We ran LAK + Landauer transport on the Ti impurity in a Σ5(001) twist boundary of FCC Rh (substituting for Rh, 2.77 solute atoms per nm²) (remark: the same calculation in r2SCAN missed its lab check on pure metals' clean boundaries; the solute changed the boundary's structure; may not be converged) and found that its specific resistance added to the clean boundary's is 0.107 fΩ m², its specific resistance is 0.482 fΩ m², its mean electron reflection probability is 53.6 % and its Landauer conductance per area is 1.112 ×10¹⁵ S/m².